DFT results

amorphous HfO₂ film surface with an areal OH density of 6.7/nm², H2O adsorbed on a full inhibitor layer of iodoethane (bound by EtI → C2H5* + I*; 1.7 per nm²), lateral cell area: 1.19 nm² / transition-state theory on ωB97M-V//r2SCAN+rVV10 (remark: r2SCAN+rVV10 missed its lab check on layers' densities and losses; one patch of a glass that a learned potential made) / Arrhenius activation energy of molecular desorption (250 °C): 0.70 eV / log10 of the rate constant of molecular desorption in s⁻¹ (150 °C): 7.8 / log10 of the rate constant of molecular desorption in s⁻¹ (250 °C): 9.4 / log10 of the rate constant of molecular desorption in s⁻¹ (350 °C): 10.5 / log10 of the rate constant of molecular desorption in s⁻¹ (450 °C): 11.2
amorphous SiO2 with 4.1 OH per nm², dicarbonyl(cyclopentadienyl)cobalt adsorbed on a full inhibitor layer of (dimethylamino)trimethylsilane (bound by SiMe3(NMe2) + H* → SiC3H9* + C2H7N; 2.8 per nm²), less one molecule per cell,, 1.45 nm² cell / transition-state theory on optB88-vdW//r2SCAN+rVV10 (remark: not checked against measurements; one patch of a glass that a learned potential made; the slab has a lower form; with estimated vibrations) / Arrhenius activation energy of molecular desorption (250 °C): 0.73 eV / log10 of the rate constant of molecular desorption in s⁻¹ (150 °C): 8.5 / log10 of the rate constant of molecular desorption in s⁻¹ (250 °C): 10.2 / log10 of the rate constant of molecular desorption in s⁻¹ (350 °C): 11.3
tungsten (110) surface with an ordered (2×1) oxygen adlayer in three-fold hollows at half-monolayer coverage, MoOCl4 adsorbed, lateral cell area: 1.13 nm² / transition-state theory on rev-vdW-DF2//r2SCAN+rVV10 (remark: not checked against measurements; a structure isn't fully relaxed; includes a rearrangement of the surface) / Arrhenius activation energy of molecular desorption (250 °C): 2.36 eV / log10 of the rate constant of molecular desorption in s⁻¹ (150 °C): -9.6 / log10 of the rate constant of molecular desorption in s⁻¹ (250 °C): -4.2 / log10 of the rate constant of molecular desorption in s⁻¹ (350 °C): -0.5 / log10 of the rate constant of molecular desorption in s⁻¹ (450 °C): 2.1
TiN (100), bare, MoCl5 adsorbed on a full inhibitor layer of butylamine (bound by BuNH2 → C4H10N* + ½ H2; 5.6 per nm²), less one molecule per cell,, lateral cell area: 1.78 nm² / transition-state theory on rev-vdW-DF2//r2SCAN+rVV10 (remark: not checked against measurements; with estimated vibrations) / Arrhenius activation energy of molecular desorption (400 °C): 2.40 eV / log10 of the rate constant of molecular desorption in s⁻¹ (250 °C): -3.8 / log10 of the rate constant of molecular desorption in s⁻¹ (400 °C): 1.3 / log10 of the rate constant of molecular desorption in s⁻¹ (550 °C): 4.6
clean (101̄0) surface of ruthenium, tetrakis(dimethylamido)hafnium adsorbed on a full inhibitor layer of aniline (bound by aniline → C6H6N* + ½ H2; 3.3 per nm²), less one molecule per cell,, lateral cell area: 0.92 nm² / transition-state theory on optB88-vdW//r2SCAN+rVV10 (remark: not checked against measurements; crowded by its periodic images; its electronic state is in doubt; r2SCAN+rVV10's magnetism here may be an artefact; with estimated vibrations) / Arrhenius activation energy of molecular desorption (250 °C): 1.33 eV / log10 of the rate constant of molecular desorption in s⁻¹ (150 °C): 3.3 / log10 of the rate constant of molecular desorption in s⁻¹ (250 °C): 6.3 / log10 of the rate constant of molecular desorption in s⁻¹ (350 °C): 8.4